Tricarbonyl(trimethylenemethane)ruthenium adsorbed on a full inhibitor layer of (dimethylamino)trimethylsilane (bound by SiMe3(NMe2) → SiC3H9* + C2H6N*; 1.1 per nm²), less one molecule per cell, on (2×2)-O/Ru(0001) with 1/4 ML of O at hcp sites (1.76 nm² supercell) was studied in transition-state theory on rev-vdW-DF2//r2SCAN+rVV10 (remark: not checked against measurements; with estimated vibrations), where its Arrhenius activation energy Ea,des for desorption of the intact molecule, T = 250 °C equals 2.53 eV, its log10[k_des,mol (s⁻¹)] at 150 °C equals -9.4, its log10[k_des,mol (s⁻¹)] at 250 °C equals -3.7 and its log10[k_des,mol (s⁻¹)] at 350 °C equals 0.2.
Tricarbonyl(cycloheptatriene)molybdenum adsorbed on model native oxide of W: a-WO3, 4.1 OH nm⁻² (1.46 nm² supercell) was studied in transition-state theory on rev-vdW-DF2//r2SCAN+rVV10 (remark: not checked against measurements; one patch of a glass that a learned potential made), where its Arrhenius activation energy Ea,des for desorption of the intact molecule, T = 250 °C equals 0.69 eV, its log10[k_des,mol (s⁻¹)] at 150 °C equals 10.0, its log10[k_des,mol (s⁻¹)] at 250 °C equals 11.6 and its log10[k_des,mol (s⁻¹)] at 350 °C equals 12.6.
SiCl4 adsorbed on amorphous HfO2 surface with an OH density of 6.7 nm⁻² (1.19 nm² supercell) was studied in transition-state theory on HSE06-D3(BJ)//r2SCAN+rVV10 (remark: not checked against measurements; one patch of a glass that a learned potential made), where its Arrhenius activation energy Ea,des for desorption of the intact molecule, T = 250 °C equals 1.54 eV, its log10[k_des,mol (s⁻¹)] at 150 °C equals -0.2, its log10[k_des,mol (s⁻¹)] at 250 °C equals 3.4, its log10[k_des,mol (s⁻¹)] at 350 °C equals 5.7 and its log10[k_des,mol (s⁻¹)] at 450 °C equals 7.4.
MoO2Cl2 adsorbed on a full inhibitor layer of pyridine (bound by pyridine → C5H4N* + H*; 2.0 per nm²), less one molecule per cell, on amorphous MoO3 slab with a surface OH density of 4.1 per nm², modeling the native oxide on molybdenum (1.46 nm² supercell) was studied in transition-state theory on rev-vdW-DF2//r2SCAN+rVV10 (remark: not checked against measurements; a better pose may have been missed; its electronic state is in doubt; one patch of a glass that a learned potential made; with estimated vibrations), where its Arrhenius activation energy Ea,des for desorption of the intact molecule, T = 400 °C equals 0.97 eV, its log10[k_des,mol (s⁻¹)] at 250 °C equals 8.8, its log10[k_des,mol (s⁻¹)] at 400 °C equals 10.9 and its log10[k_des,mol (s⁻¹)] at 550 °C equals 12.2.
MoO2Cl2 adsorbed on a full inhibitor layer of pyridine (bound by pyridine → C5H4N* + ½ H2; 4.6 per nm²) on Mo (110), bare (1.54 nm² supercell) was studied in transition-state theory on r2SCAN+rVV10 (remark: not checked against measurements; it binds more strongly between the inhibitors; the adsorbed precursor is ionized, so this holds only at about one per cell; with estimated vibrations), where its Arrhenius activation energy Ea,des for desorption of the intact molecule, T = 400 °C equals 1.15 eV, its log10[k_des,mol (s⁻¹)] at 250 °C equals 5.3, its log10[k_des,mol (s⁻¹)] at 400 °C equals 7.8 and its log10[k_des,mol (s⁻¹)] at 550 °C equals 9.3.
Within transition-state theory on optB88-vdW//r2SCAN+rVV10, bis(ethylcyclopentadienyl)ruthenium adsorbed on a full inhibitor layer of (dimethylamino)dimethyl(octyl)silane (bound by SiMe2(nOct)(NMe2) + H* → SiC10H23* + C2H7N; 2.8 per nm²) on amorphous SiO2 surface with an OH density of 4.1 nm⁻² (1.45 nm² supercell) (remark: not checked against measurements; one patch of a glass that a learned potential made; the slab has a lower form; with estimated vibrations) is found to have an Arrhenius activation energy Ea,des for desorption of the intact molecule, T = 250 °C of 1.32 eV, a log10[k_des,mol (s⁻¹)] at 150 °C of 2.5, a log10[k_des,mol (s⁻¹)] at 250 °C of 5.5 and a log10[k_des,mol (s⁻¹)] at 350 °C of 7.6.
Within transition-state theory on r2SCAN+rVV10, MoF6 adsorbed on H-terminated Si0.5Ge0.5(100)-(2×1) (one H per dimer atom) (1.22 nm² supercell) (remark: not checked against measurements; an electron probably moves on adsorption; one random arrangement of the alloy) is found to have an Arrhenius activation energy Ea,des for desorption of the intact molecule, T = 250 °C of 0.52 eV, a log10(A_des / s⁻¹) for molecular desorption at 250 °C of 14.8, a log10[k_des,mol (s⁻¹)] at 150 °C of 8.6, a log10[k_des,mol (s⁻¹)] at 250 °C of 9.8, a log10[k_des,mol (s⁻¹)] at 350 °C of 10.6 and a log10[k_des,mol (s⁻¹)] at 450 °C of 11.2.
HfCl4 adsorbed on a full inhibitor layer of butanethiol (bound by BuSH → C4H9S* + ½ H2; 5.7 per nm²), less one molecule per cell, on bare Ir(111) (1.59 nm² cell) was studied in transition-state theory on rev-vdW-DF2//r2SCAN+rVV10 (remark: not checked against measurements; with estimated vibrations), where its Arrhenius activation energy Ea,des for desorption of the intact molecule, T = 250 °C equals 0.58 eV, its log10[k_des,mol (s⁻¹)] at 150 °C equals 10.4, its log10[k_des,mol (s⁻¹)] at 250 °C equals 11.7 and its log10[k_des,mol (s⁻¹)] at 350 °C equals 12.6.
Within transition-state theory on r2SCAN+rVV10, H2 adsorbed on Cu2O(100) with 5.6 bridging OH per nm² (a model of copper's native oxide), carrying the product of O-H* + Ru(acac)2(CO)2 → O-Ru(acac)(CO)2* + Hacac (1.43 nm² supercell) (remark: not checked against measurements; the precursor's own reaction is doubtful; the reference surface relaxed to a lower form) is found to have an Arrhenius activation energy Ea,des for desorption of the intact molecule, T = 250 °C of 0.32 eV, a log10(A_des / s⁻¹) for molecular desorption at 250 °C of 15.5, a log10[k_des,mol (s⁻¹)] at 150 °C of 11.6, a log10[k_des,mol (s⁻¹)] at 250 °C of 12.4 and a log10[k_des,mol (s⁻¹)] at 350 °C of 12.9.
Tetrakis(dimethylamido)hafnium adsorbed on a full inhibitor layer of acetylacetone (enol) (bound by Hacac + OH* → C5H7O2* + H2O; 2.5 per nm²) on non-crystalline RuO2 skin on Ru(0001) carrying 3.8 OH groups per nm² (native oxide of ruthenium, modelled) (1.57 nm² supercell) was studied in transition-state theory on optB88-vdW//r2SCAN+rVV10 (remark: not checked against measurements; its electronic state is in doubt; one patch of a glass that a learned potential made; with estimated vibrations), where its Arrhenius activation energy Ea,des for desorption of the intact molecule, T = 250 °C equals 1.60 eV, its log10[k_des,mol (s⁻¹)] at 150 °C equals 3.1, its log10[k_des,mol (s⁻¹)] at 250 °C equals 6.8 and its log10[k_des,mol (s⁻¹)] at 350 °C equals 9.2.
Within transition-state theory on optB88-vdW//r2SCAN+rVV10, hydridodimethylaluminium adsorbed on a full inhibitor layer of aniline (bound by aniline → C6H6N* + ½ H2; 5.4 per nm²) on Cu (111), bare (1.48 nm² supercell) (remark: not checked against measurements; with estimated vibrations) is found to have an Arrhenius activation energy Ea,des for desorption of the intact molecule, T = 250 °C of 0.36 eV, a log10[k_des,mol (s⁻¹)] at 150 °C of 11.5, a log10[k_des,mol (s⁻¹)] at 250 °C of 12.4 and a log10[k_des,mol (s⁻¹)] at 350 °C of 12.9.
H2O adsorbed on a full inhibitor layer of butylamine (bound by BuNH2 → C4H10N* + ½ H2; 6.1 per nm²) on W (110), bare (1.48 nm² supercell) was studied in transition-state theory on optB88-vdW//r2SCAN+rVV10 (remark: r2SCAN+rVV10 missed its lab check on layers' densities and losses), where its Arrhenius activation energy Ea,des for desorption of the intact molecule, T = 250 °C equals 0.02 eV, its log10[k_des,mol (s⁻¹)] at 150 °C equals 12.4, its log10[k_des,mol (s⁻¹)] at 250 °C equals 12.5, its log10[k_des,mol (s⁻¹)] at 350 °C equals 12.5 and its log10[k_des,mol (s⁻¹)] at 450 °C equals 12.5.
(cyclopentadienyl)indium adsorbed on a full inhibitor layer of (dimethylamino)trimethylsilane (bound by SiMe3(NMe2) + H* → SiC3H9* + C2H7N; 2.7 per nm²) on amorphous Al2O3 surface with an OH density of 7.2 nm⁻² (1.11 nm² supercell) was studied in transition-state theory on HSE06-D3(BJ)//r2SCAN+rVV10 (remark: not checked against measurements; one patch of a glass that a learned potential made; the slab has a lower form; with estimated vibrations), where its Arrhenius activation energy Ea,des for desorption of the intact molecule, T = 250 °C equals 0.55 eV, its log10[k_des,mol (s⁻¹)] at 150 °C equals 9.6, its log10[k_des,mol (s⁻¹)] at 250 °C equals 10.9 and its log10[k_des,mol (s⁻¹)] at 350 °C equals 11.7.
Tricarbonyl(trimethylenemethane)ruthenium adsorbed on a full inhibitor layer of pentanenitrile (bound by BuCN → C5H8N* + ½ H2; 2.8 per nm²), less one molecule per cell, on clean TiN(100) (1.78 nm² supercell) was studied in transition-state theory on r2SCAN+rVV10 (remark: not checked against measurements; with estimated vibrations), where its Arrhenius activation energy Ea,des for desorption of the intact molecule, T = 250 °C equals 1.40 eV, its log10(A_des / s⁻¹) for molecular desorption at 250 °C equals 19.7, its log10[k_des,mol (s⁻¹)] at 150 °C equals 3.0, its log10[k_des,mol (s⁻¹)] at 250 °C equals 6.2 and its log10[k_des,mol (s⁻¹)] at 350 °C equals 8.3.
MoO2Cl2 adsorbed on bare β-Mo2N(001) (1.44 nm² supercell) was studied in transition-state theory on optB88-vdW//r2SCAN+rVV10 (remark: not checked against measurements; its electronic state is in doubt; r2SCAN+rVV10's magnetism here may be an artefact; the slab has a lower form), where its Arrhenius activation energy Ea,des for desorption of the intact molecule, T = 250 °C equals 5.06 eV, its log10[k_des,mol (s⁻¹)] at 150 °C equals -40.9, its log10[k_des,mol (s⁻¹)] at 250 °C equals -29.4, its log10[k_des,mol (s⁻¹)] at 350 °C equals -21.6 and its log10[k_des,mol (s⁻¹)] at 450 °C equals -16.0.
Within transition-state theory on rev-vdW-DF2//r2SCAN+rVV10, bis(2,4-dimethylpentadienyl)ruthenium adsorbed on Pt (111), bare (1.07 nm² supercell) (remark: this method missed its lab check on desorption; its electronic state is in doubt; the adsorbed molecule has a nearly broken bond) is found to have an Arrhenius activation energy Ea,des for desorption of the intact molecule, T = 250 °C of 2.29 eV, a log10[k_des,mol (s⁻¹)] at 150 °C of -7.2, a log10[k_des,mol (s⁻¹)] at 250 °C of -2.0, a log10[k_des,mol (s⁻¹)] at 350 °C of 1.5 and a log10[k_des,mol (s⁻¹)] at 450 °C of 4.1.
H2 adsorbed on β-Si3N4(0001) with 6.0 OH and 6.0 NH per nm², carrying the product of O-H* + Ru(EtCp)(NC4H4) → O-Ru(EtCp)* + pyrrole (1.50 nm² cell) was studied in transition-state theory on rev-vdW-DF2//r2SCAN+rVV10 (remark: not checked against measurements; the slab has a lower form), where its Arrhenius activation energy Ea,des for desorption of the intact molecule, T = 250 °C equals 0.43 eV, its log10[k_des,mol (s⁻¹)] at 150 °C equals 10.1, its log10[k_des,mol (s⁻¹)] at 250 °C equals 11.1, its log10[k_des,mol (s⁻¹)] at 350 °C equals 11.8 and its log10[k_des,mol (s⁻¹)] at 450 °C equals 12.2.
Within transition-state theory on optB88-vdW//r2SCAN+rVV10, MoOCl4 adsorbed on Ge(100)-(2×1):H with one H per dimer atom (1.28 nm² supercell) (remark: not checked against measurements; an electron probably moves on adsorption) is found to have an Arrhenius activation energy Ea,des for desorption of the intact molecule, T = 250 °C of 1.02 eV, a log10[k_des,mol (s⁻¹)] at 150 °C of 4.0, a log10[k_des,mol (s⁻¹)] at 250 °C of 6.4, a log10[k_des,mol (s⁻¹)] at 350 °C of 8.0 and a log10[k_des,mol (s⁻¹)] at 450 °C of 9.1.
Tricarbonyl(2,3-dimethylbutadiene)ruthenium adsorbed on clean NiSi(010) (Pnma setting, b the shortest axis) (1.13 nm² supercell) was studied in transition-state theory on rev-vdW-DF2//r2SCAN+rVV10 (remark: not checked against measurements; a lower, reacted state exists; includes a rearrangement of the surface; the slab has a lower form), where its Arrhenius activation energy Ea,des for desorption of the intact molecule, T = 250 °C equals 1.73 eV, its log10[k_des,mol (s⁻¹)] at 150 °C equals 1.0, its log10[k_des,mol (s⁻¹)] at 250 °C equals 5.0, its log10[k_des,mol (s⁻¹)] at 350 °C equals 7.7 and its log10[k_des,mol (s⁻¹)] at 450 °C equals 9.6.
RuO4 adsorbed on Si(100)-(2×1), with one NH2 and one H on each dimer, and every NH2 on the same side of the row (1.18 nm² cell) was studied in transition-state theory on r2SCAN+rVV10 (remark: not checked against measurements; a lower, reacted state exists; an electron probably moves on adsorption), where its Arrhenius activation energy Ea,des for desorption of the intact molecule, T = 250 °C equals 0.60 eV, its log10(A_des / s⁻¹) for molecular desorption at 250 °C equals 14.7, its log10[k_des,mol (s⁻¹)] at 150 °C equals 7.4, its log10[k_des,mol (s⁻¹)] at 250 °C equals 8.8, its log10[k_des,mol (s⁻¹)] at 350 °C equals 9.7 and its log10[k_des,mol (s⁻¹)] at 450 °C equals 10.4.
Within transition-state theory on rev-vdW-DF2//r2SCAN+rVV10, MoOF4 adsorbed on bare cubic TaN(100), distorted (1.54 nm² cell) (remark: not checked against measurements; a structure isn't fully relaxed; its electronic state is in doubt; the ideal slab's distortion is peculiar to this cell) is found to have an Arrhenius activation energy Ea,des for desorption of the intact molecule, T = 250 °C of 5.50 eV, a log10[k_des,mol (s⁻¹)] at 150 °C of -46.6, a log10[k_des,mol (s⁻¹)] at 250 °C of -34.0, a log10[k_des,mol (s⁻¹)] at 350 °C of -25.6 and a log10[k_des,mol (s⁻¹)] at 450 °C of -19.4.
Within transition-state theory on optB88-vdW//r2SCAN+rVV10, tetrakis(dimethylamido)hafnium adsorbed on a full inhibitor layer of aniline (bound by aniline → C6H6N* + ½ H2; 3.0 per nm²), less one molecule per cell, on Rh (111), bare (0.99 nm² supercell) (remark: not checked against measurements; its electronic state is in doubt; r2SCAN+rVV10's magnetism here may be an artefact; with estimated vibrations) is found to have an Arrhenius activation energy Ea,des for desorption of the intact molecule, T = 250 °C of 1.54 eV, a log10[k_des,mol (s⁻¹)] at 150 °C of 5.4, a log10[k_des,mol (s⁻¹)] at 250 °C of 8.9 and a log10[k_des,mol (s⁻¹)] at 350 °C of 11.3.
Within transition-state theory on optB88-vdW//r2SCAN+rVV10, dimethylbis(methylcyclopentadienyl)hafnium adsorbed on Co (0001), bare (1.47 nm² supercell) (remark: not checked against measurements) is found to have an Arrhenius activation energy Ea,des for desorption of the intact molecule, T = 250 °C of 1.06 eV, a log10[k_des,mol (s⁻¹)] at 150 °C of 7.2, a log10[k_des,mol (s⁻¹)] at 250 °C of 9.6, a log10[k_des,mol (s⁻¹)] at 350 °C of 11.3 and a log10[k_des,mol (s⁻¹)] at 450 °C of 12.4.
Bis(ethylcyclopentadienyl)ruthenium adsorbed on GaN(0001), with OH on three in four of the top Ga atoms and H2O on the rest (1.05 nm² cell) was studied in transition-state theory on HSE06-D3(BJ)//r2SCAN+rVV10 (remark: not checked against measurements; the polar slab has an unscreened field; the slab has a lower form), where its Arrhenius activation energy Ea,des for desorption of the intact molecule, T = 250 °C equals 0.73 eV, its log10[k_des,mol (s⁻¹)] at 150 °C equals 8.9, its log10[k_des,mol (s⁻¹)] at 250 °C equals 10.5, its log10[k_des,mol (s⁻¹)] at 350 °C equals 11.7 and its log10[k_des,mol (s⁻¹)] at 450 °C equals 12.4.